Li3LaI6 (C2, monoclinic) by hybrid DFT (HSE06) -> calculated lowest direct bandgap 4.12 eV, calculated Eg^SOC 3.70 eV, calculated minimum direct band gap with spin-orbit coupling 3.96 eV
Sr5Cr3O12F (P2_1, monoclinic) by hybrid DFT (HSE06) -> calculated lowest direct bandgap 2.29 eV